Calculated properties

Formula, Case, Method, Remark, Result
a free-standing (112) film of 8 cation layers cut from tetragonal (P42/nmc) HfO2, "indexed on a 3.6 × 3.6 × 5.2 Å cell, with 4 H2O taken up on each face per 36 Å² cell", r²SCAN+rVV10, the same calculation in HSE06 missed its lab check; it may have no barrier to the lower form; some molecules are loosely bound and turn easily; sensitive to the arrangement of H; only metastable; the k-mesh can miss a band edge, "ionisation energy (from the bulk band edge, mean of both faces) 6.30 eV"
"m-ZrO₂ (1̄11) slab in vacuum (P21/c, 2 cation layers)", "4 × (O → 2 F) per face per cell, cell area 44 Å²", one-shot HSE06 on r²SCAN+rVV10 orbitals and geometries, not checked against measurements; it may have no barrier to the lower form; only metastable; the k-mesh can miss a band edge, ionisation energy (face with the higher vacuum level) 10.52 eV; ionisation energy (face with the lower vacuum level) 10.46 eV; electron affinity (face with the higher vacuum level) 4.20 eV; electron affinity (face with the lower vacuum level) 4.14 eV; calculated band gap (counting any surface states) 6.32 eV
"m-Hf₀.₅Zr₀.₅O₂ (111) slab in vacuum (P21/c, 5 cation layers)", "alternately stacked hafnium and zirconium planes, uncoated", r²SCAN+rVV10, not checked against measurements; the k-mesh can miss a band edge, ionisation energy (mean of both faces) 7.12 eV; electron affinity (mean of both faces) 2.87 eV; calculated band gap (counting any surface states) 4.26 eV
freestanding rutile-type TiO₂ (P42/mnm) nanosheet with (110) faces and a thickness of 6 cation layers, bare surfaces, r²SCAN+rVV10, not checked against measurements; the k-mesh can miss a band edge, ionisation energy (mean of both faces) 7.62 eV; electron affinity (mean of both faces) 5.25 eV; calculated band gap (counting any surface states) 2.37 eV
"freestanding (0001)-oriented film of wurtzite ZnO (P63mc, 4 cation layers thick)", "2×2 cell, with 1 × (O²⁻ added on the positive face and O²⁻ taken off on the negative face) per 36 Å² cell", one-shot HSE06 on r²SCAN+rVV10 orbitals and geometries, this method missed its lab check; the k-mesh can miss a band edge, "ionisation energy (from the bulk band edge, polarization's positive face) 7.80 eV; ionisation energy (from the bulk band edge, polarization's negative face) 7.84 eV"